DFT results

CaAl2O4 (P2_1), temperature: 300 by Boltzmann equation in the hybrid HSE06 -> average lattice thermal conductivity at room temperature (HSE06) 2.33 W/(m K), lowest principal lattice thermal conductivity (LTC) at room temperature from an HSE06 phonon BTE calculation 2.16 W/(m K), average phonon linewidth-to-frequency ratio at room temperature from the Boltzmann transport equation with HSE06 3.05 %, relative weight of the Wigner coherence term in κ_lat at room temperature (BTE with the HSE06 hybrid functional) 31.38 %